Crystal, Case, Functional, Remark, Reaction energy ΔE [eV], "Reaction energy to the product, at the best site found [eV]"
"otherwise bare Si0.5Ge0.5(001)-2×1 surface, biaxially strained by −2.0% to match the in-plane lattice of Si", "reaction OH* → O* + H* (decomposition of an adsorbed fragment; the group's H moves to a surface Si atom that is two bonds from its site, and its O atom bonds to a surface Ge atom that is bonded to its site) at the two atoms of one dimer (Si-OH and Si-H), surface supercell of 2.36 nm²", HSE06-D3(BJ)//r2SCAN+rVV10, not checked against measurements; its electronic state is in doubt; one random arrangement of the alloy, 0.54, -0.57